| Formula | Space group | Case | Functional | Remark | Result |
|---|---|---|---|---|---|
| Mg1 O1 | - | C interstitial, neutral defect with 2 unpaired electrons, concentration 1 × 10²⁰ cm⁻³ | r2SCAN + T-matrix and Boltzmann transport | this method missed its lab check; leaves out scattering by the defect's spin or reorientation | ⟨τ_ph-def⁻¹⟩ at 2 THz 7.5 ns⁻¹; ⟨τ_ph-def⁻¹⟩ at 3 THz 54 ns⁻¹; ⟨τ_ph-def⁻¹⟩ at 4 THz 190 ns⁻¹; ⟨τ_ph-def⁻¹⟩ at 6 THz 180 ns⁻¹; ⟨τ_ph-def⁻¹⟩ at 8 THz 220 ns⁻¹; ⟨τ_ph-def⁻¹⟩ at 12 THz 210 ns⁻¹ |
| gamma-TiCu | P4/nmm | (110) top surface, current in that plane and perpendicular to [1-10], single crystal with fully diffuse surfaces | r2SCAN + a Boltzmann size-effect model | not checked against measurements; its bulk resistivity comes from a calculation that missed its lab check | thin-film resistivity at 295 K and 5 nm thickness 41.5 uOhm cm; thin-film resistivity at 295 K and 10 nm thickness 33.8 uOhm cm; thin-film resistivity at 295 K and 20 nm thickness 29.8 uOhm cm |
| a-In2O3 | - | In atom (bonded to 5 O at 2.07 to 2.38 Å), defect-free, melt-quenched sample 4 | r2SCAN meta-GGA | such values missed their lab check, which had only other elements; a learned potential made the glass | C_Q (e²qQ/h) of ¹¹⁵In 269 MHz; EFG asymmetry parameter η 0.57 |
| Hf2 Hg1 | I4/mmm, #139 | relaxed using the r2SCAN functional | r2SCAN+SOC + Boltzmann transport with a constant mean free path | not checked against measurements; the lattice has imaginary phonons at 295 K in one or more functionals | transverse ordinary magnetoresistance Δρ/ρ_0 (three-axis mean, B × mean free path = 100 T·nm) 0.64 %; transverse ordinary magnetoresistance Δρ/ρ_0 (three-axis mean, B × mean free path = 1000 T·nm) 31 %; three-axis-averaged longitudinal orbital magnetoresistance at Bλ = 100 T·nm 0.20 %; three-axis-averaged longitudinal orbital magnetoresistance at Bλ = 1000 T·nm 7.8 % |
| Al1 N1 | - | Ni replacing Al, net spin moment: 2 μB for charge -1, 1 μB for charge -2 | DD-r2SCAN | such values missed their lab check | 0 K emission peak width (FWHM) for capture of a VBM hole by the -2 charge state 0.53 eV |
| gas-phase reaction [Al(NHMe)3]2 → 2 Al(NHMe)3 | - | - | a collision-limit estimate on r2SCAN-D4//PBE0-D3(BJ) | not checked against measurements | log10 of the upper limit to the high-pressure-limit rate constant (s⁻¹) at 200 °C -4.6; log10 of the upper limit to the high-pressure-limit rate constant (s⁻¹) at 300 °C -0.2; log10 of the upper limit to the high-pressure-limit rate constant (s⁻¹) at 400 °C 2.8 |
| low-density amorphous InGaZnO4 (4.75 g/cm³) | - | O atom (neighbours Zn at 1.98 Å (which has 4 O), In at 2.10 Å (4 O), Zn at 2.11 Å (4 O), In at 2.17 Å (5 O); 2.49 Å from the defect) at an O vacancy (charge +2; the missing O was bonded to 1 In, 1 Ga and 1 Zn; nearest metals Ga at 2.1 Å, In at 2.5 Å, Zn at 2.5 Å, In at 3.3 Å and Ga at 3.4 Å) | LAK on r2SCAN geometries | such values missed their lab check; a learned potential made the glass | C_Q (e²qQ/h) of ¹⁷O -2.48 MHz; EFG asymmetry parameter η 0.71 |
| Co/Si-terminated CoSi(100) bearing a Me-amd adlayer | - | 1.56 nm² cell, Me-amd: N,N'-dimethylacetamidinate | rev-vdW-DF2 | not checked against measurements; a forced packing, past saturation | adlayer energy of formation normalized per adsorbate, 5.1 adsorbates per nm², reference gases CH4, NH3 and H2 4.56 eV |
| S adatom on Ir(100) | - | S coverage 1.7 atoms/nm², lowest-energy site | rev-vdW-DF2 | the real surface reconstructs, unlike this one | vertical position of S above the clean surface's outermost atoms 1.47 Å; distance from the sulfur atom to its nearest iridium neighbor 2.42 Å; Bader net atomic charge Q(S) -0.25 e |
| amorphous Ga-Zn oxide (Ga:Zn = 1:1) | - | Zn atom (neighbours O at 1.92, 1.93 and 2.00 Å; H at 1.67 Å; nearest metal Zn at 2.69 Å; 1.67 Å from the defect) at interstitial H (charge 0; as H on metal; nearest metals Zn at 1.7 Å, Zn at 1.9 Å, Ga at 3.1 Å, Zn at 3.4 Å and Ga at 3.6 Å) | r2SCAN meta-GGA | a learned potential made the glass; the structure isn't a minimum in HSE06; this form is never the stable one in HSE06 | spin-up minus spin-down s-electron count in the atomic PAW sphere 0.008 electrons; n_p↑ − n_p↓ within the atomic PAW sphere 0.030 electrons; d spin density integrated over the atom's PAW sphere 0.054 electrons |
| SiMeCl3 adsorbed on Si0.5Ge0.5(100)-(2×1), with one H on each dimer atom | - | coverage 0.82 × 10¹⁴ cm⁻², molecular state | r2SCAN+rVV10 | one random arrangement of the alloy | net atoms-in-molecules (Bader) charge on the adsorbate -0.02 e; change in vacuum level on adsorption -0.31 eV |
| gaseous NbI2 | - | - | PBE0-D3(BJ) | - | E(BS doublet) − E(quartet) 56.5 kJ mol⁻¹ |
| amorphous HfO2 surface bearing 6.7 OH groups per nm² | - | reaction O-[C6H11]* + HfCl4 → O-HfCl3* + [C6H11]Cl at a full inhibitor layer of 3-hexyne (bound by hexyne + H* → C6H11*; 2.5 per nm²), 1.19 nm² periodic slab, gas held at 10 Pa | transition-state theory on ωB97M-V//r2SCAN+rVV10 | not checked against measurements; from a constrained structure, not a true saddle; one patch of a glass that a learned potential made; the separated products may be too high; with estimated vibrations | log10 of the net rate per site in s⁻¹ at 150 °C, for this reaction in the absence of competing ones -16.0; log10 of the net rate per site in s⁻¹ at 250 °C, for this reaction in the absence of competing ones -10.5; log10 of the net rate per site in s⁻¹ at 350 °C, for this reaction in the absence of competing ones -6.7 |
| H2NCH2CH2NH2-assisted aqueous reaction SiF3-NHSiH3 + H2O (Si–N cleavage, silicon nitride cluster model) | - | 3 additional explicit waters, etchant concentration 1 mol/L, associative mechanism, alternative to the lowest-energy path located | ωB97M-V/SMD//B3LYP-D4 | this method missed its lab check; rough, as a constrained structure stands in for a saddle; ωB97M-V's Si-N barriers are far below those from measured etch rates | Gibbs free energy barrier at 25 °C (largest rise from the reactants or any preceding minimum) 64.1 kJ mol⁻¹ |
| bare Co(0001) versus amorphous SiO2 with 4.1 OH per nm² | - | initial uptake of tricarbonyl(trimethylenemethane)ruthenium after the inhibitor aniline (100 Pa; a full layer wherever it stays), precursor at 10 Pa | transition-state theory on r2SCAN+rVV10 (no better than guessing on published processes) | this method missed its lab check on sticking probabilities; first steps on ideal surfaces, not a film's selectivity; one patch of a glass that a learned potential made; the reference surface relaxed to a lower form; the slab has a lower form; this approach missed its lab check on selectivity; uptake on Co(0001) is rough | log10 of the ratio of the uptake rate on Co(0001) to that on SiO2 at 150 °C 0.2 |
| single Pb atom on suspended monolayer h-BN with a six-atom nanopore (one ring missing), 6 rim atoms each saturated by one H | - | - | r2SCAN+rVV10 | not checked against measurements; assumes that the spin changes freely | E_b for penetration through the sheet, from the landing site 1.32 eV |